DFT results

Compound	Symmetry	Case	Method	Remark	Result	measured
Ta$_{11}$NbN$_{12}$	R32, No. 155	-	r2SCAN meta-GGA	-	volume 11 Å³/atom	-
Bi25GaO39	P1	-	r2SCAN meta-GGA	-	flatness of the equilibrium shape 1.1; share of the equilibrium shape on its main form of face 18 %; sphericity of the equilibrium shape 0.937	-
BaPdSi	P213	-	r2SCAN meta-GGA	-	shear modulus 27 GPa; Young's modulus 71 GPa	-
PbBi2O6	P42/mnm	(210) surface	r2SCAN meta-GGA	-	surface energy 0.7 J/m2	-
NaCu$_2$Ga	R$\bar{3}$m, No. 166	(0001) surface	r2SCAN meta-GGA	-	surface energy 0.5 J/m2	-
A15 Mo$_3$Sn	-	-	r2SCAN+rVV10	-	bulk modulus 236 GPa	-
SrTe2	I4/mcm	-	r2SCAN+rVV10	-	bulk modulus 37 GPa	-
Gd$_2$GaSn	Amm2, No. 38	-	r2SCAN meta-GGA	-	volume 26 Å³/atom	-
BaThTe$_4$	C2/m, No. 12	-	r2SCAN+rVV10	-	net magnetic moment 0.0 μB/atom	-
Na3SmCl6	R3	neutral Sm vacancy	r2SCAN meta-GGA	4f moments left out	change of the net moment by a vacancy 1 μB	-
Bi$_4$Rh$_3$IrS$_4$	R3, No. 146	-	r2SCAN meta-GGA	-	formation energy -0.5 eV/atom	-
Ga$_3$AlP$_4$	I$\bar{4}$2m, No. 121	(102) surface	r2SCAN meta-GGA	-	surface energy 0.9 J/m2	-
dimagnesium tricarbide	C2/m, No. 12	H interstitial defect (H$_{i}$)	r2SCAN meta-GGA	-	binding energy of one added H atom -1.70 eV; volume that one added H atom takes up 6.0 Å³; change of the cell's net moment with one H atom added 1 μB	-
BaNd$_2$CoO$_5$	Immm, No. 71	(013) surface	r2SCAN meta-GGA	from the mean of two faces 0.4 eV apart; about 0.4 eV less on a face of like energy; 4f levels left out	semilocal electron affinity 2.01 eV; semilocal ionisation energy 3.32 eV	-
Ca$_4$In$_2$O	I4$_1$/amd, No. 141	(001) surface	r2SCAN+rVV10	-	surface energy 0.8 J/m2	-
indium monoantimonide	-	Fe interstitial defect (Fe$_{i}$)	the study of a defect (r2SCAN, against HSE06's band edges)	-	defect's formation energy in mid-gap, under the growth that favours it 2.17 eV; interstitial's formation energy in mid-gap, from its element 2.17 eV	-
Pd$_4$Te$_3$Br$_4$	P$\bar{1}$, No. 2	-	r2SCAN+rVV10	-	density 6.33 g/cm³; energy above competing phases 0 meV/atom; cohesive energy 3.26 eV/atom	-
KSbS$_2$	C2/c, No. 15	-	the study of doping limits (r2SCAN, against HSE06's band edges)	-	n-type doping limit below the conduction-band bottom 0.45 eV	-
HfSe$_2$IBr	C2, No. 5	-	HSE06+D3	-	calculated band gap 1.9 eV	-
Ag4Ga3Al(SO4)8	C2/m	-	r2SCANh	-	calculated band gap 4.8 eV	-
BeSiAsP	I2$_1$2$_1$2$_1$, No. 24	(102) surface	r2SCAN+rVV10	-	ionization energy 5.5 eV	-
CaLu$_7$Bi$_8$O$_{32}$	P1, No. 1	-	B3LYP	-	formation energy -2.0 eV/atom	-
Cu$_4$Se$_5$S	Pmmn, No. 59	(021) surface	r2SCAN meta-GGA	-	work function 5.3 eV	-
K4GeSe4	P-43n	-	r2SCAN+rVV10	-	density 3.15 g/cm³; energy above competing phases -35 meV/atom; cohesive energy 3.25 eV/atom	K4GeSe4 (cubic): density 3.155 g/cm³ (203 K, X-ray density)
Ti$_6$InBi	Pm$\bar{3}$, No. 200	(321) surface	r2SCAN meta-GGA	-	work function 3.6 eV	-
Zn$_3$TeSe$_2$	Cc, No. 9	-	r2SCAN+rVV10	-	shear modulus 28 GPa; Young's modulus 73 GPa	-
NdSmS$_3$	Pnma, No. 62	-	HSE06 hybrid DFT	-	density 5.59 g/cm³; energy above competing phases -7 meV/atom	-
TlF3	Pnma	-	r2SCAN meta-GGA	-	depth of the self-trapped hole's level 2.95 eV; hole self-trapping energy 1.221 eV	-
potassium strontium orthovanadate	P2$_1$2$_1$2$_1$, No. 19	-	r2SCAN meta-GGA	-	net magnetic moment 0.0 μB/atom	-
Sr$_2$ZnAl	Amm2, No. 38	(001) surface	r2SCAN meta-GGA	-	surface energy 0.4 J/m2	-
Nb$_3$B$_2$	P4/mbm, No. 127	(100) surface	DFT (PBEsol)	-	surface energy 3.5 J/m2	-
Ti3CuO	Cmcm	(130) surface	DFT (PBEsol)	-	work function 3.9 eV	-